Calculated properties

PET-OMat-S+D3(BJ) (machine-learned potential) gives Sr2SCl2 (#166) an elastic constant C44 of 10.32 GPa and a VRH Poisson's ratio of 0.266.
HISS+SOC predicts that LaYCu2In6 (#38) has a computed energy band gap of 0.00 eV.
r2SCAN gives Ni2AgCuIn2 (#156) (-2% equibiaxial strain in (11-20)) a lattice parameter a of 4.312 Å, a lattice constant c of 5.394 Å, a D_calc of 9.718 g/cm³, an avg. NN distance rNN of 2.575 Å, a minimum first-shell distance around Cu of 2.536 Å and a maximum distance from Cu to its first-shell neighbors of 3.207 Å.
BEEF-vdW predicts that SnSiO4 (P2/c) (remark: doubtful) has a hole effective mass (harmonic mean over directions) of 2.192 m₀.
PBEsol gives K2PbSe2O8 (#166) (ε_biax = -2.4% in the (11-20) plane, all other strains zero) an E_strain of 5.912 meV atom⁻¹ and an avg. in-plane stress (+ = tension) of -2.823 GPa.
PBEsol predicts that Cs2CaCd2Te4 (#12) has an atomic volume of 36.7 Å^3/atom.
HSE06 gives 2H-YCuO2 a computed minimum vertical band gap of 4.085 eV.
rVV10 gives Ga3AlP2Sb2 (#156) (fixed Ga3AlAs2Sb2 cell) an electronic density of states near the Fermi level (within about 0.2 eV) of 0.057 states/eV per atom.
r2SCAN gives La2Rh3Ni (#166) an atomic volume of 18.0 Å^3/atom.
PET-MAD-S 1.6 (machine-learned potential) gives Ba3Sc4O9 (#148) (+3% equibiaxial strain in (11-20)) an atomic volume of 15.0 Å^3/atom.
HSE06 gives Ga3B4P7 (#119) (ε_biax = -3% in the (100) plane, all other strains zero) a computed minimum vertical band gap of 0.564 eV, an E_strain of 29.99 meV atom⁻¹ and an avg. in-plane stress (+ = tension) of -11.34 GPa.
optB88-vdW gives CdZn3S3Te (#156) (-1.5% uniaxial deformation along [1-100]) (remark: doubtful: the gap is so narrow that the bands may be crossed or inverted) a computed energy band gap of 0.04 eV.
r2SCAN gives cubic perovskite YAlO3 (#221) a computed minimum vertical band gap of 4.024 eV.
r2SCAN predicts that CaPbO3 (#12) has an atomic volume of 15.3 Å^3/atom.
MACE-MPA-0 (machine-learned potential) gives CaCo2SiSb (#107) (-1.2% equibiaxial strain in (001)) an atomic volume of 16.8 Å^3/atom.
LDA gives 1T-WS2 (#164) an electronic density of states near the Fermi level (within about 0.4 eV) of 0.415 states/eV per atom.
r2SCAN predicts that hexagonal MnCoGe (#194) (+2.4% equibiaxial strain in (10-10)) has a lowest optical phonon frequency at Γ (imaginary shown as negative) of -114.3 cm-1.
LAK predicts that AlTe (Fm-3m) has an electronic density of states near the Fermi level (within about 0.4 eV) of 0.359 states/eV per atom.
MACE-MPA-0 (machine-learned potential) predicts that InGaPAs (#156) has an atomic volume of 25.3 Å^3/atom.
PBEsol+DMFT gives W3Ru (#221) a largest screened d-shell local moment in the paramagnetic phase of 0.110 μB, a max. instantaneous d moment of 1.552 μB and a mass enhancement m*/m of 1.042.
r2SCAN predicts that KMgPCl6 (#149) has a lowest optical phonon frequency at Γ (imaginary shown as negative) of 38.75 cm-1, a mean clamped-ion dielectric constant of 3.102, a mean long-wavelength refractive index of 1.761 and a birefringence Δn (ne − no) of -0.166.
r2SCAN gives Mo3Rh2Pt (#187) (fixed Mo3Rh2Ni cell) an avg. NN distance rNN of 2.678 Å and an avg. NN distance at the Pt site (12 neighbors) of 2.733 Å.
HISS gives HfPdAuGa (#216) a computed energy band gap of 0.00 eV.
B3LYP gives Na2HgO2 (I4/mmm) (-1.5% uniaxial strain along [100], other dimensions held) a computed energy band gap of 3.29 eV.